Simulation summary

At the RPBE on r2SCAN geometries level, rhenium diffusion via vacancies in tungsten carbide (space group P-6m2) (occupying the W lattice site, associated with a missing W atom) (remark: not checked against measurements; activation energies built on it missed their lab check) shows a migration barrier (along [001]) of 4.01 eV, a upper bound on the migration barrier (in all three dimensions) of 4.48 eV and a top of the highest hop in which the guest moves (above the lowest guest-vacancy pair) of 3.38 eV.
At the RPBE on r2SCAN geometries level, rhenium diffusing interstitially in ruthenium monosilicide (space group Pm-3m) (remark: not checked against measurements) shows a migration barrier (in all three dimensions) of 1.14 eV, a solution energy at the highest saddle (against bulk Re) of 8.31 eV, an energy of the true interstitial above the lowest form, where it takes a host atom's site of 0.76 eV and a migration barrier as a true interstitial, never resting on a host atom's site of 0.39 eV.
At the HSE06 on r2SCAN geometries level, silicon diffusing interstitially in Ta4N3 (space group I4/mmm) (vacancy-ordered rock-salt structure) (remark: not checked against measurements; a lower path may be missing; a hybrid on so coarse a k-mesh is unreliable in a metal) shows a migration barrier (within the (001) plane) of 4.42 eV.
According to PBEsol on r2SCAN geometries, zinc diffusion via vacancies in titanium disilicide (space group Cmcm) (on the Si site, paired with a V_Si, axes a < c < b) (remark: not checked against measurements; activation energies built on it missed their lab check) has a migration barrier (along [100]) of 0.68 eV, a upper bound on the migration barrier (within the (010) plane) of 0.69 eV, a upper bound on the migration barrier (in all three dimensions) of 1.93 eV and a top of the highest hop in which the guest moves (above the lowest guest-vacancy pair) of 0.60 eV.
According to RPBE on r2SCAN geometries, lanthanum diffusion via vacancies in molybdenum disilicide (space group I4/mmm) (occupying the Si lattice site, associated with a missing Si atom) (remark: not checked against measurements; activation energies built on it missed their lab check) has a migration barrier (within the (001) plane) of 1.79 eV, a upper bound on the migration barrier (in all three dimensions) of 2.78 eV and a top of the highest hop in which the guest moves (above the lowest guest-vacancy pair) of 0.09 eV.
At the RPBE on r2SCAN geometries level, Cu migration by the interstitial mechanism in TaN (space group P-62m) (remark: not checked against measurements) shows a migration barrier (along [001]) of 2.22 eV, a migration barrier (in all three dimensions) of 2.67 eV, an energy of the true interstitial above the lowest form, where it takes a host atom's site of 0.71 eV and a migration barrier as a true interstitial, never resting on a host atom's site of 1.51 eV.
According to PBEsol on r2SCAN geometries, zirconium diffusion via vacancies in ditantalum nitride (space group P-31m) (occupying the Ta lattice site, associated with a missing Ta atom) (remark: not checked against measurements; activation energies built on it missed their lab check) has a migration barrier (within the (001) plane) of 3.67 eV, a upper bound on the migration barrier (in all three dimensions) of 4.34 eV and a top of the highest hop in which the guest moves (above the lowest guest-vacancy pair) of 3.13 eV.
According to PBEsol, diffusion of the pair of substitutional Zn and a vacancy on Ru sites along the Σ5 (310)[001] symmetric tilt grain boundary in CsCl-type RuAl (remark: not checked against measurements; a path might leave an antisite behind) has a migration barrier (along [1-30]) of 4.25 eV, a migration barrier in the easiest direction minus the bulk's of -0.73 eV and a migration barrier in the easiest direction minus the bulk's, plus the segregation energy of -2.17 eV.
At the RPBE on r2SCAN geometries level, Bi migration by the vacancy mechanism in Nb (space group Im-3m) (on Nb's site, paired with a vacancy of Nb) (remark: not checked against measurements) shows a migration barrier (in all three dimensions) of 0.86 eV, a top of the highest hop in which the guest moves (above the lowest guest-vacancy pair) of 0.43 eV and a solute-vacancy binding energy (positive if they attract) of 0.51 eV.
At the r2SCAN level, transport of a substitutional S atom with an accompanying vacancy on the Rh sublattice along the Σ3 (112)[1-10] symmetric tilt grain boundary of CsCl-prototype RhAl (remark: not checked against measurements; a path might leave an antisite behind) shows a migration barrier (along [11-1]) of 4.13 eV, a migration barrier in the easiest direction minus the bulk's of 0.28 eV and a migration barrier in the easiest direction minus the bulk's, plus the segregation energy of -1.61 eV.
At the PBEsol level, diffusion of the interstitial O along the coincidence interface of tetragonal WSi2(110) with Ti-terminated TiN(111) (near-coincidence 4:9 cell, rotated through 0.2°, TiN layer under 1.2% and 0.4% in-plane strain) (remark: the same calculation in r2SCAN missed its lab check; an idealized interface) shows a migration barrier (along [-111]) of 1.62 eV, a migration barrier (in the plane, perpendicular to [-111]) of 1.62 eV, a migration barrier in the easiest direction minus the bulk's of 0.66 eV and a migration barrier in the easiest direction minus the bulk's, plus the segregation energy of -3.07 eV.
At the r2SCAN level, calcium diffusion via vacancies in molybdenum phosphide (space group P-6m2) (occupying the Mo lattice site, associated with a missing Mo atom) (remark: not checked against measurements; a structure wasn't relaxed in its final electronic state; activation energies built on it missed their lab check) shows a migration barrier (within the (001) plane) of 4.01 eV, a upper bound on the migration barrier (in all three dimensions) of 5.43 eV and a top of the highest hop in which the guest moves (above the lowest guest-vacancy pair) of 1.33 eV.
According to PBEsol, chlorine diffusing interstitially in cubic yttria (space group Ia-3) (path: the lowest for long-range travel, charge +1) (remark: not checked against measurements) has a migration barrier of 1.28 eV.
At the r2SCAN level, chromium diffusion via vacancies in rhodium silicide (space group Pnma) (at a Rh lattice site with a paired Rh vacancy, cell axes ordered b < a < c) (remark: not checked against measurements; an upper bound; activation energies built on it missed their lab check) shows a migration barrier (along [010]) of 3.07 eV, a upper bound on the migration barrier (within the (001) plane) of 3.24 eV, a upper bound on the migration barrier (in all three dimensions) of 3.43 eV and a top of the highest hop in which the guest moves (above the lowest guest-vacancy pair) of 2.30 eV.
According to r2SCAN, diffusion of the pair of substitutional B and a vacancy on Si sites along the coincidence interface of tetragonal MoSi2(110) with Ti-terminated TiN(111) (near-coincidence 4:9 cell, rotated through 0.1°, TiN layer under 0.9% and 0.6% in-plane strain) (remark: this method missed its lab check; an idealized interface) has a migration barrier (along [-111]) of 2.27 eV, a migration barrier (in the plane, perpendicular to [-111]) of 2.27 eV, a migration barrier in the easiest direction minus the bulk's of 1.65 eV and a migration barrier in the easiest direction minus the bulk's, plus the segregation energy of -0.11 eV.
At the RPBE on r2SCAN geometries level, platinum diffusion via vacancies in ScAl (space group Pm-3m) (occupying the Sc lattice site, associated with a missing Sc atom) (remark: not checked against measurements; the whole cell distorts, so it may depend on the cell's size; an upper bound; activation energies built on it missed their lab check) shows a migration barrier (in all three dimensions) of 0.98 eV and a top of the highest hop in which the guest moves (above the lowest guest-vacancy pair) of 0.88 eV.
At the RPBE level, diffusion of the pair of substitutional Sb and a vacancy on Si sites in bulk MnP-type NiSi (remark: not checked against measurements) shows a migration barrier of 1.38 eV.
According to optB86b-vdW on r2SCAN geometries, manganese diffusing interstitially in Ta5N6 (space group P63/mcm) (remark: not checked against measurements; a lower path may be missing; may be a little too low, as the path may rely on the cell's periodic images) has a migration barrier (within the (001) plane) of 3.90 eV, a upper bound on the migration barrier (in all three dimensions) of 6.32 eV and a solution energy at the highest saddle (against bulk Mn) of 5.86 eV.
According to r2SCAN, diffusion of the interstitial B in bulk fluorite CoSi2 (remark: not checked against measurements; the defect's lowest form includes an antisite, and might come apart; a path might leave an antisite behind; some host atoms leave their sites in the lowest form) has a migration barrier of 2.42 eV.
At the PBEsol on r2SCAN geometries level, zirconium diffusion via vacancies in molybdenum mononitride (space group Pnma) (substituting for Mo, with an Mo vacancy partner, cell setting b < c < a) (remark: not checked against measurements; the perfect host can distort, which makes this less sure; a structure wasn't relaxed in its final electronic state; activation energies built on it missed their lab check) shows a migration barrier (along [010]) of 3.49 eV, a upper bound on the migration barrier (within the (100) plane) of 3.54 eV, a upper bound on the migration barrier (in all three dimensions) of 3.54 eV and a top of the highest hop in which the guest moves (above the lowest guest-vacancy pair) of 2.63 eV.
At the PBEsol on r2SCAN geometries level, Ni migration by the vacancy mechanism in ZrC (space group Fm-3m) (on C's site, paired with a vacancy of C) (remark: not checked against measurements; activation energies built on it missed their lab check) shows a migration barrier (in all three dimensions) of 2.59 eV and a top of the highest hop in which the guest moves (above the lowest guest-vacancy pair) of 1.06 eV.
At the r2SCAN level, sodium diffusion via vacancies in RuTi (space group Pm-3m) (occupying the Ru lattice site, associated with a missing Ru atom) (remark: not checked against measurements; an upper bound; activation energies built on it missed their lab check) shows a migration barrier (in all three dimensions) of 4.10 eV and a top of the highest hop in which the guest moves (above the lowest guest-vacancy pair) of 1.61 eV.
According to optB86b-vdW on r2SCAN geometries, potassium diffusion via vacancies in niobium trialuminide (space group I4/mmm) (occupying the Al lattice site, associated with a missing Al atom) (remark: not checked against measurements; an upper bound; activation energies built on it missed their lab check) has a migration barrier (within the (001) plane) of 1.77 eV, a upper bound on the migration barrier (in all three dimensions) of 2.30 eV and a top of the highest hop in which the guest moves (above the lowest guest-vacancy pair) of 1.10 eV.
At the PBEsol on r2SCAN geometries level, ruthenium diffusing interstitially in titanium (space group P63/mmc) (remark: not checked against measurements; activation energies built on it missed their lab check) shows a migration barrier (along [001]) of 0.29 eV and a migration barrier (in all three dimensions) of 0.37 eV.
At the r2SCAN level, diffusion of the pair of substitutional Si and a vacancy on Al sites along the Σ5 (310)[001] symmetric tilt grain boundary in θ-CuAl2 (remark: not checked against measurements) shows a migration barrier (along [001]) of 1.29 eV, a migration barrier (along [1-30]) of 1.68 eV, a migration barrier in the easiest direction minus the bulk's of 0.53 eV and a migration barrier in the easiest direction minus the bulk's, plus the segregation energy of -0.48 eV.